First-principles data

Formula; Case; Functional; Remark; (+1/0) charge transition level above the VBM of amorphous In2O3 [eV]
O vacancy near the amorphous HfO2/amorphous In2O3 interface; distance to interface 1 = 1.0 Å, in a-HfO2, nearest neighbors 3 × Hf, 1 × In; TASK; "one site in one model; one charge is only metastable; not converged with the cell's size; the same calculation in HSE06 missed its lab check"; 2.04